Simulation summary

underdense amorphous InGaZnO<sub>4</sub> of density 4.75 g/cm³, Zn atom (bonded to 4 O; 3.14 Å from the defect) at an O vacancy (charge +2; the missing O was bonded to 1 In, 1 Ga and 2 Zn; nearest metals Zn at 2.0 Å, Ga at 2.1 Å, Zn at 2.1 Å, In at 2.9 Å and Zn at 3.1 Å) | LAK on r2SCAN geometries (remark: such values missed their lab check; a learned potential made the glass) | C_Q (e²qQ/h) of ⁶⁷Zn: 31.6 MHz
gallium zinc oxide (amorphous, 1 Ga per 5 Zn), Zn atom (neighbours O at 1.96, 1.97, 1.99 and 2.03 Å; nearest metal Zn at 2.63 Å; 2.59 Å from the defect) at interstitial H (charge +1; as a hydroxyl; nearest metals Zn at 2.4 Å, Zn at 2.6 Å, Zn at 2.6 Å, Zn at 2.6 Å and Zn at 2.7 Å) | r²SCAN (remark: such values missed their lab check; a learned potential made the glass) | C_Q (e²qQ/h) of ⁶⁷Zn: 14.1 MHz | electric field gradient asymmetry parameter: 0.15
amorphous indium gallium zinc oxide with an atomic ratio of In:Ga:Zn = 1:1:2, Zn atom (bonded to 4 O; 3.06 Å from the defect) at interstitial H (charge +1; as a hydroxyl; nearest metals Zn at 2.5 Å, Zn at 2.6 Å, In at 2.7 Å, In at 2.8 Å and Ga at 2.9 Å) | LAK on r2SCAN geometries (remark: such values missed their lab check; a learned potential made the glass; includes a lasting rearrangement of the glass) | C_Q (e²qQ/h) of ⁶⁷Zn: 21.2 MHz
indium zinc oxide (amorphous, 1 In per 3 Zn), Zn atom (bonded to 4 O; 3.23 Å from the defect) at an O vacancy (charge 0; the missing O was bonded to 2 In and 2 Zn; nearest metals In at 1.7 Å, Zn at 2.3 Å, In at 2.5 Å, Zn at 2.6 Å and Zn at 3.1 Å) | HSE06 on r2SCAN geometries (remark: such values missed their lab check; a learned potential made the glass; it may ionize in a larger cell; includes a lasting rearrangement of the glass) | C_Q (e²qQ/h) of ⁶⁷Zn: 23.3 MHz